DFT results

[PBEsol on rescaled r2SCAN geometries] added chlorine atom in amorphous Ta50C25N25, in one cell, at the highest saddle of the easiest endless path, with nearby atoms Ta 2.29, Ta 2.32, C 2.40, Ta 2.41, C 2.54, C 2.59, N 2.59, C 2.62 Å away, without zero-point energy (remark: not checked against measurements; a site's energy may be too low, if the glass itself settled; a most stable site has a host atom moved to another place, and a lower one may have been missed; for H in metallic glasses such barriers are mostly above the measured ones; a learned potential made the glass): activation barrier for diffusion = 4.40 eV